Simulation summary

At the DFT (r2SCAN) level, HgAs2S4 [C2/m] shows an electron effective mass of 0.39 m_e.